DFT results

When Al2AuCuSe4 (I-42m) is calculated with r²SCAN, the electric field gradient V_zz at Au is -5.51 ×10²¹ V/m² and the EFG asymmetry (Au) is 0.00.
When Au5Ba12Pd (C2/m) is calculated with r2SCAN+rVV10, the electric field gradient V_zz at Pd is -0.35 ×10²¹ V/m², the EFG asymmetry (Pd) is 0.06, the Pd NQCC (absolute value) is 5.62 MHz and the Pd NQR frequency ν_NQR (highest line) is 1.68 MHz.
We ran r²SCAN on Lu5Pt3 (P63/mcm) and found that its electric field gradient V_zz at Pt is -7.40 ×10²¹ V/m² and its EFG asymmetry (Pt) is 0.63.
When NiPt2Ti3 (Cmmm) is calculated with r²SCAN, the electric field gradient V_zz at Pt is -5.83 ×10²¹ V/m² and the EFG asymmetry (Pt) is 0.06.
When Au4Zn (I4/m) is calculated with r²SCAN, the electric field gradient V_zz at Au is -4.80 ×10²¹ V/m², the EFG asymmetry (Au) is 0.61, the Au NQCC (absolute value) is 63.5 MHz and the Au NQR frequency ν_NQR (highest line) is 33.7 MHz.
When Nb2PtSi2 (C2/m) is calculated with r²SCAN, the electric field gradient V_zz at Pt is 14.9 ×10²¹ V/m² and the EFG asymmetry (Pt) is 0.74.
When Ca2Ir3Ta (P63/mmc) is calculated with r²SCAN, the electric field gradient V_zz at Ir is 36.0 ×10²¹ V/m², the EFG asymmetry (Ir) is 0.25, the Ir NQCC (absolute value) is 711 MHz and the Ir NQR frequency ν_NQR (highest line) is 359 MHz.
We ran r²SCAN on AuInTi (P63/mmc) and found that its electric field gradient V_zz at Au is -11.1 ×10²¹ V/m² and its EFG asymmetry (Au) is 0.00.
When Ge3La2Ni4Pt (P-4m2) is calculated with r²SCAN, the electric field gradient V_zz at Pt is 7.27 ×10²¹ V/m² and the EFG asymmetry (Pt) is 0.00.
We ran r²SCAN on CoPtRuTa (Pmmm) and found that its electric field gradient V_zz at Pt is 14.5 ×10²¹ V/m² and its EFG asymmetry (Pt) is 0.24.
We ran r2SCAN+rVV10 on Ag2AuAsTe4 (P2/m) and found that its electric field gradient V_zz at Au is 16.0 ×10²¹ V/m², its EFG asymmetry (Au) is 0.35, its Au NQCC (absolute value) is 212 MHz and its Au NQR frequency ν_NQR (highest line) is 108 MHz.
We ran r2SCAN+rVV10 on Au3KS2 (P-3m1) and found that its electric field gradient V_zz at Au is -41.6 ×10²¹ V/m² and its EFG asymmetry (Au) is 0.14.
When La2Ni4PtSb3 (P-4m2) is calculated with r²SCAN, the electric field gradient V_zz at Pt is 10.0 ×10²¹ V/m² and the EFG asymmetry (Pt) is 0.00.
When HgPdPr (P-62m) is calculated with r²SCAN, the electric field gradient V_zz at Hg is 3.89 ×10²¹ V/m², the EFG asymmetry (Hg) is 0.24, the Hg NQCC (absolute value) is 36.4 MHz and the Hg NQR frequency ν_NQR (highest line) is 18.4 MHz.
We ran r²SCAN on Zr2IrGe2 (C2/m) and found that its electric field gradient V_zz at Ir is 13.8 ×10²¹ V/m², its EFG asymmetry (Ir) is 0.67, its Ir NQCC (absolute value) is 272 MHz and its Ir NQR frequency ν_NQR (highest line) is 146 MHz.
When Pt6RuTa2 (C2/m) is calculated with r²SCAN, the electric field gradient V_zz at Ta is 4.75 ×10²¹ V/m².
We ran r²SCAN on Ag2La5Pt (Pbam) and found that its electric field gradient V_zz at Pt is 41.2 ×10²¹ V/m² and its EFG asymmetry (Pt) is 0.16.
We ran r²SCAN on Ir2Y2Zr (Immm) and found that its electric field gradient V_zz at Ir is 17.5 ×10²¹ V/m², its EFG asymmetry (Ir) is 0.39, its Ir NQCC (absolute value) is 346 MHz and its Ir NQR frequency ν_NQR (highest line) is 177 MHz.
When FePt2Rh (P4/mmm) is calculated with r²SCAN, the electric field gradient V_zz at Pt is 3.51 ×10²¹ V/m² and the EFG asymmetry (Pt) is 0.00.
We ran r²SCAN on Sr2Pt6SiB (R-3m) and found that its electric field gradient V_zz at Pt is -21.0 ×10²¹ V/m² and its EFG asymmetry (Pt) is 0.02.
We ran r²SCAN on Al2PdPtTi2 (P-6m2) and found that its electric field gradient V_zz at Pt is 20.6 ×10²¹ V/m² and its EFG asymmetry (Pt) is 0.00.
When HgC12N6H8Cl2 (P-1) is calculated with r2SCAN+rVV10, the electric field gradient V_zz at Hg is 40.4 ×10²¹ V/m², the EFG asymmetry (Hg) is 0.86, the Hg NQCC (absolute value) is 378 MHz and the Hg NQR frequency ν_NQR (highest line) is 211 MHz.
We ran r2SCAN+rVV10 on Ag2HgSnSe2S2 (C2) and found that its electric field gradient V_zz at Hg is 14.1 ×10²¹ V/m², its EFG asymmetry (Hg) is 0.68, its Hg NQCC (absolute value) is 132 MHz and its Hg NQR frequency ν_NQR (highest line) is 70.8 MHz.
We ran r²SCAN on AuKO8S2 (C2/c) and found that its electric field gradient V_zz at Au is 5.27 ×10²¹ V/m² and its EFG asymmetry (Au) is 0.33.